Computed values

compound & symmetry & system & functional & result \\
\hline
anatase-type O$_2$Sn(100) surface & I4$_1$/amd & 4.0 Å film & DFT (LDA) & avg. NN distance r$_{NN}$ 1.994 Å; film thickness (nucleus to nucleus) 2.510 Å; minimum nearest-neighbour distance 1.971 Å \\
Na2Au3 & - & (100) film, about 7 Å thick, with Pd for the outermost Au & DFT (PBE) & avg. NN distance r$_{NN}$ 2.779 Å; out-of-plane distance between the outermost atoms 4.497 Å; nearest-neighbor distance between a substituted site and the rest of the film 2.632 Å \\
AlGa$_3$In$_2$N$_6$(10$\bar{1}$0) surface & P31m & 9.9 Å film & DFT (PBEsol) & avg. NN distance r$_{NN}$ 1.928 Å; film thickness (nucleus to nucleus) 8.151 Å; minimum nearest-neighbour distance 1.844 Å \\
BCoFe(010) surface & Ima2 & 5.0 Å film & DFT (PBEsol) & avg. NN distance r$_{NN}$ 1.988 Å; film thickness (nucleus to nucleus) 4.025 Å; minimum nearest-neighbour distance 1.883 Å \\
Ge$_3$Pb(11$\bar{2}$0) surface & P3m1 & 6.3 Å film & DFT (PBEsol) & avg. NN distance r$_{NN}$ 2.593 Å; film thickness (nucleus to nucleus) 5.226 Å; minimum nearest-neighbour distance 2.443 Å \\
AsGa$_3$PSb(11$\bar{2}$0) surface & P3m1 & 4.1 Å film & DFT (PBEsol) & avg. NN distance r$_{NN}$ 2.383 Å; film thickness (nucleus to nucleus) 3.013 Å; minimum nearest-neighbour distance 2.290 Å \\
GaInS$_2$(100) surface & Pmn2$_1$ & 7.6 Å film & DFT (PBEsol) & avg. NN distance r$_{NN}$ 2.402 Å; film thickness (nucleus to nucleus) 7.447 Å; minimum nearest-neighbour distance 2.221 Å \\
AlGa(100) surface & Aem2 & 9.1 Å film & DFT (PBE) & avg. NN distance r$_{NN}$ 2.611 Å; film thickness (nucleus to nucleus) 7.092 Å; minimum nearest-neighbour distance 2.603 Å \\
BiSbSe$_3$ & R3m & 2D form, 1 layer & PBE+D3(BJ) & avg. NN distance r$_{NN}$ 2.859 Å; out-of-plane distance between the outermost atoms 6.981 Å; lattice constant a 4.060 Å \\
In$_3$Ni$_2$ & - & (0001) thin film, about 11 Å thick, with Si for the outermost In & DFT (PBEsol) & avg. NN distance r$_{NN}$ 2.476 Å; out-of-plane distance between the outermost atoms 8.181 Å; nearest-neighbor distance between a substituted site and the rest of the film 2.277 Å \\
Ru$_2$ScSi$_2$Ta(100) surface & Pmn2$_1$ & 8.0 Å film & DFT (PBE) & avg. NN distance r$_{NN}$ 2.475 Å; film thickness (nucleus to nucleus) 6.173 Å; minimum nearest-neighbour distance 2.336 Å \\
LiP5 & Pna21 & (100) surface, 10.5 Å film & DFT (PBE) & avg. NN distance r$_{NN}$ 2.276 Å; film thickness (nucleus to nucleus) 9.106 Å; minimum nearest-neighbour distance 2.186 Å \\
PbCdSSe & R3m & (11-20) surface, 6.1 Å film & DFT (r2SCAN) & avg. NN distance r$_{NN}$ 2.579 Å; film thickness (nucleus to nucleus) 5.285 Å; minimum nearest-neighbour distance 2.480 Å \\
CdGeP$_2$(11$\bar{2}$0) surface & R3m & 4.0 Å film & DFT (PBEsol) & avg. NN distance r$_{NN}$ 2.303 Å; film thickness (nucleus to nucleus) 2.954 Å; minimum nearest-neighbour distance 2.233 Å \\
CuP$_2$Sc(100) surface & P4/nmm & 7.2 Å film & DFT (PBE) & avg. NN distance r$_{NN}$ 2.378 Å; film thickness (nucleus to nucleus) 5.860 Å; minimum nearest-neighbour distance 2.263 Å \\
Ga$_2$Ta$_3$(100) surface & P4/mbm & 10.2 Å film & DFT (PBEsol) & avg. NN distance r$_{NN}$ 2.584 Å; film thickness (nucleus to nucleus) 9.056 Å; minimum nearest-neighbour distance 2.469 Å \\